| crystal | case | functional | remark | energy of adsorption, negative when adsorption is favorable [eV] |
|---|---|---|---|---|
| H2O adsorbate on the (101) surface of α-cristobalite SiO2 with a single silanol coverage of 4.9 per nm² | coverage 0.61 per nm², intact | RPBE-D3//r2SCAN+rVV10 | the same calculation in r2SCAN+rVV10 missed its lab check | -0.58 |
| InCl3 adsorbed on silicon (100)-(2×1) terminated with one H per dimer atom | coverage 0.85 per nm², intact | ωB97M-V//r2SCAN+rVV10 | not checked against measurements; counts from the monomer, though the vapour can be largely dimers; at best metastable, as a reacted form is lower in r2SCAN+rVV10 | -0.76 |